PBE0-D3(BJ) run on gaseous NbF5(PH3) finished: shortest Nb-F distance (centre to ligand) = 1.836 Å, longest Nb-F distance (centre to ligand) = 1.868 Å, Nb-P distance (centre to ligand) = 2.816 Å, intrinsic atomic orbital charge on the central Nb = 2.10 e, Bader charge on the central Nb = 3.08 e
PBE0-D3(BJ) run on gaseous NbF4(SH) finished: shortest Nb-F distance (centre to ligand) = 1.837 Å, longest Nb-F distance (centre to ligand) = 1.860 Å, Nb-S distance (centre to ligand) = 2.364 Å, intrinsic atomic orbital charge on the central Nb = 1.97 e, Bader charge on the central Nb = 2.89 e